First-principles data

## CdBaAs2O7 (P-1)
r²SCAN results
closest As–O contact distance: 1.66 Å
closest Cd–O contact distance: 2.23 Å
closest Ba–O contact distance: 2.66 Å

## MnKFrBr4 (P2_1/m)
r2SCAN+U+rVV10 results
closest Mn–Br contact distance: 2.47 Å
closest K–Br contact distance: 3.26 Å
closest Fr–Br contact distance: 3.57 Å

## Y6As3P2S (C2/m)
r²SCAN results
closest Y–P contact distance: 2.82 Å
closest Y–As contact distance: 2.86 Å
closest Y–S contact distance: 2.88 Å

## Tl3Nd2DySe6 (C2/m)
r2SCAN+rVV10 results
closest Dy–Se contact distance: 2.87 Å
closest Nd–Se contact distance: 2.95 Å
closest Tl–Se contact distance: 3.28 Å

## FeBa3NaO6 (R-3c)
r2SCAN+U results
closest Fe–O contact distance: 1.91 Å
closest Na–O contact distance: 2.38 Å
closest Ba–O contact distance: 2.69 Å

## W2LaGe2C (P4/mmm)
r²SCAN results
closest W–C contact distance: 2.12 Å
Ge–Ge nearest-neighbor distance: 2.50 Å
closest La–C contact distance: 2.82 Å

## ordered TiTa2.5Nb2.5 (C2/m)
r²SCAN results
Nb–Nb nearest-neighbor distance: 2.80 Å
closest Ta–Nb contact distance: 2.82 Å
closest Ti–Nb contact distance: 2.82 Å

## ZnLa6Sb2 (P-62m)
r2SCAN+rVV10 results
closest La–Zn contact distance: 3.08 Å
closest La–Sb contact distance: 3.35 Å

## CsAg2AuTe2 (C2/m)
r2SCAN+rVV10 results
closest Au–Te contact distance: 2.64 Å
closest Ag–Te contact distance: 2.79 Å
closest Cs–Te contact distance: 3.76 Å

## CsLi2SbS4 (I-42m)
r2SCAN+rVV10 results
closest Sb–S contact distance: 2.34 Å
closest Li–S contact distance: 2.63 Å
closest Cs–S contact distance: 3.31 Å

## AmSO5H (P2_1/c)
r²SCAN results
closest H–O contact distance: 0.97 Å
closest S–O contact distance: 1.46 Å
closest Am–O contact distance: 2.38 Å

## NpCs2O2Br4 (C2/m)
r2SCAN+rVV10 results
closest Np–O contact distance: 1.76 Å
closest Np–Br contact distance: 2.80 Å
closest Cs–O contact distance: 3.27 Å